First-principles data

r²SCAN shifted to the HSE06 gap + SOC predicts that TlCs₂PCl₆ [#225] has a refractive index at long wavelengths of 2.33, an electronic permittivity of 5.44, a refractive index at 589 nm of 2.65, an onset of direct absorption at 1 per μm of 1.20 eV, a computed onset above band gap of 0.17 eV and an onset of direct absorption at 10 per μm of 2.25 eV.

r2SCAN meta-GGA predicts that Nb2PtZn [Pmmm] has an interband ε2 (3 eV) of 19 and an interband ε2 (5 eV) of 9.3.

r2SCAN meta-GGA predicts that Pt₆NbY [#123] has a states at Fermi level with spin-orbit coupling of 0.17 per eV per atom and a cohesive energy with spin-orbit coupling of 6.02 eV/atom.

r²SCAN+rVV10 predicts that Tl₂K₃Br₅ [#12] has an electrons per atom (filled shells, K 3p) of 6.0, a band centre from the valence band top (filled shells, K 3p) of -12.25 eV, an electrons per atom (filled shells, Tl 6s) of 2.0, a band centre from the valence band top (filled shells, Tl 6s) of -3.28 eV, an electrons per atom (filled shells, Tl 6p) of 0.8 and an electrons per atom (filled shells, Br 4p) of 5.6.

r2SCAN meta-GGA gives Mn3Ta2S8 [Pbam] a sizes of spin moments (with spin-orbit coupling, Ta) of 0.21 μB and a net spin moment (with spin-orbit coupling) of 9.00 μB per formula unit.

r2SCAN meta-GGA predicts that GaIn₂Au₃ [#15] has a volume of 21.0 Å³ per atom.

r2SCAN meta-GGA gives Ca₃LiSbO₆ [#167] a nearest neighbours (Sb–O) of 1.98 Å, a nearest neighbours (Li–O) of 2.25 Å and a nearest neighbours (Ca–O) of 2.29 Å.

r2SCAN meta-GGA gives Mg2Pt [Pnma] a width of hyperbolic range of 0.00 eV and a mean interband ε2 from 800 to 2500 nm of 33.